Simulation summary

Task: estimate the r²SCAN+rVV10 result for a short-circuited TiN(111)/Al₀.₆₇Sc₀.₃₃N(0001)/TiN(111) capacitor with a wurtzite film and Ti-terminated electrodes (8 cation planes thick, ordered alloy with zigzag chains of the rarer cation, rock-salt TiN strained to fit the film, abrupt single-domain model, polarized from bottom to top, with one added H atom in the layer of cation plane 6 from the bottom, one per 55 Å², neutral cell, planes counted from the interface that the polarization points away from) (remark: not checked against measurements; the electrode is strained by up to 5.6%).
Answer: average Bader charge of the cations in cation plane 7 2.22 e and average Bader charge of the cations in cation plane 8 1.69 e

Q: What does r²SCAN+rVV10 give for (001)-oriented polar orthorhombic HfO₂ (space group Pca2_1) between short-circuited titanium-terminated TiN(111) electrodes (8 cation planes thick, rock-salt TiN strained to fit the film, abrupt single-domain model, polarization counted from cubic fluorite, with 1/2 F added for each outermost cation at its top interface, polarized toward the top interface, planes counted from the interface that the polarization points away from) (remark: not checked against measurements)?
A: The average Bader charge of the cations in cation plane 7 is 2.64 e and the average Bader charge of the cations in cation plane 8 is 2.08 e.

Q: What does r²SCAN+rVV10 give for a (001)-oriented ferroelectric PbTiO₃ film (P4mm) sandwiched between short-circuited VN(001) electrodes (16 cation planes thick, ending in TiO2 below and PbO above, rock-salt VN strained to fit the film, abrupt single-domain model, polarized away from the top interface, planes counted from the interface that the polarization points away from) (remark: not checked against measurements; the electrode is strained by up to 5.3%)?
A: The average Bader charge of the cations in cation plane 7 is 1.42 e, the average Bader charge of the cations in cation plane 8 is 2.28 e, the average Bader charge of the cations in cation plane 9 is 1.42 e, the average Bader charge of the cations in cation plane 10 is 2.28 e, the average Bader charge of the cations in cation plane 11 is 1.43 e and the average Bader charge of the cations in cation plane 12 is 2.27 e.

Q: What does r²SCAN+rVV10 give for (001)-oriented polar orthorhombic Hf₀.₅Zr₀.₅O₂ (space group Pca2_1) between short-circuited (110)-oriented tungsten electrodes (8 cation planes thick, ordered alloy, bcc W strained to fit the film, abrupt single-domain model, polarization counted from cubic fluorite, with Nb in place of the metal of the electrode's first plane at its top interface, polarized away from the top interface, planes counted from the interface that the polarization points away from) (remark: not checked against measurements)?
A: The average Bader charge of the cations in cation plane 7 is 2.66 e and the average Bader charge of the cations in cation plane 8 is 2.27 e.

Q: What does r²SCAN+rVV10 give for a short-circuited capacitor of tetragonal P4mm PbTiO₃ (001) between a SrO-terminated SrRuO₃(001) bottom electrode and an Au(001) top electrode (17 cation planes thick, ending in TiO2, cubic perovskite SrRuO3 and fcc Au strained to fit the film, abrupt single-domain model, polarized away from the top interface, reached by spontaneous reversal from the opposite polarity, planes counted from the interface that the polarization points away from) (remark: not checked against measurements; the top electrode is strained by up to 5.7%)?
A: The average Bader charge of the cations in cation plane 7 is 2.32 e, the average Bader charge of the cations in cation plane 8 is 1.44 e, the average Bader charge of the cations in cation plane 9 is 2.32 e, the average Bader charge of the cations in cation plane 10 is 1.44 e, the average Bader charge of the cations in cation plane 11 is 2.32 e and the average Bader charge of the cations in cation plane 12 is 1.44 e.

Task: estimate the r²SCAN+rVV10 result for (001)-oriented polar orthorhombic HfO₂ (space group Pca2_1) between short-circuited (110)-oriented molybdenum electrodes (8 cation planes thick, bcc Mo strained to fit the film, abrupt single-domain model, polarization counted from cubic fluorite, with 1/2 O added for each outermost cation at its top interface, polarized away from the top interface, planes counted from the interface that the polarization points away from) (remark: not checked against measurements).
Answer: average Bader charge of the cations in cation plane 7 2.65 e and average Bader charge of the cations in cation plane 8 2.29 e

Q: What does r²SCAN+rVV10 give for a short-circuited TiN(111)/AlN(0001)/TiN(111) capacitor with a wurtzite film and Ti-terminated electrodes (8 cation planes thick, rock-salt TiN strained to fit the film, abrupt single-domain model, with 1/3 N added for each outermost cation at its top interface, polarized away from the top interface, planes counted from the interface that the polarization points away from) (remark: not checked against measurements)?
A: The average Bader charge of the cations in cation plane 7 is 2.39 e and the average Bader charge of the cations in cation plane 8 is 1.47 e.

Task: estimate the r²SCAN+rVV10 result for a short-circuited NiAl(001)/Zn₀.₆₇Mg₀.₃₃O(0001)/NiAl(001) capacitor with a wurtzite film and Al-terminated electrodes (8 cation planes thick, ordered alloy with zigzag chains of the rarer cation, CsCl-type NiAl strained to fit the film, single domain, planes counted from the interface that the polarization points away from) (remark: not checked against measurements; an interface reacted).
Answer: average Bader charge of the cations in cation plane 7 1.28 e and average Bader charge of the cations in cation plane 8 0.89 e

Q: What does r²SCAN+rVV10 give for ferroelectric orthorhombic (Pca2_1) ZrO₂(001) sandwiched between IrAl(110) electrodes under short-circuit conditions (8 cation planes thick, CsCl-type IrAl strained to fit the film, abrupt single-domain model, polarization counted from cubic fluorite, polarized from bottom to top, with one O moved from the film's outermost layer into the electrode at the bottom interface, one per 80 Å², neutral cell, planes counted from the interface that the polarization points away from) (remark: not checked against measurements; an electrode reconstructed)?
A: The average Bader charge of the cations in cation plane 7 is 2.67 e and the average Bader charge of the cations in cation plane 8 is 2.44 e.

Task: estimate the r²SCAN+rVV10 result for a shorted capacitor of polar (Pca21) Hf0.5Zr0.5O2 (001) between TaC(110) electrodes (8 cation planes thick, ordered alloy, rock-salt TaC strained to fit the film, abrupt single-domain model, polarization counted from cubic fluorite, planes counted from the interface that the polarization points away from) (remark: not checked against measurements).
Answer: average Bader charge of the cations in cation plane 7 2.65 e and average Bader charge of the cations in cation plane 8 2.39 e

Task: estimate the r²SCAN+rVV10 result for a wurtzite Ga₀.₆₇Sc₀.₃₃N(0001) capacitor with short-circuited Ag(111) electrodes (8 cation planes thick, ordered alloy with zigzag chains of the rarer cation, fcc Ag strained to fit the film, abrupt single-domain model, planes counted from the interface that the polarization points away from) (remark: not checked against measurements).
Answer: average Bader charge of the cations in cation plane 7 1.70 e and average Bader charge of the cations in cation plane 8 1.48 e

Task: estimate the r²SCAN+rVV10 result for (001)-oriented polar orthorhombic Hf₀.₅Zr₀.₅O₂ (space group Pca2_1) between short-circuited titanium-terminated TiN(111) electrodes (8 cation planes thick, ordered alloy, rock-salt TiN strained to fit the film, abrupt single-domain model, polarization counted from cubic fluorite, polarized from bottom to top, with one added H atom in the top electrode, one per 79 Å², neutral cell, planes counted from the interface that the polarization points away from) (remark: not checked against measurements; the film became distorted at an interface).
Answer: average Bader charge of the cations in cation plane 7 2.54 e and average Bader charge of the cations in cation plane 8 1.96 e

Q: What does r²SCAN+rVV10 give for (001)-oriented polar orthorhombic Hf₀.₅Zr₀.₅O₂ (space group Pca2_1) between short-circuited tantalum-terminated TaN(111) electrodes (8 cation planes thick, ordered alloy, rock-salt TaN strained to fit the film, abrupt single-domain model, polarization counted from cubic fluorite, with 1 O added for each outermost cation at its top interface, polarized away from the top interface, planes counted from the interface that the polarization points away from) (remark: not checked against measurements)?
A: The average Bader charge of the cations in cation plane 7 is 2.66 e and the average Bader charge of the cations in cation plane 8 is 2.13 e.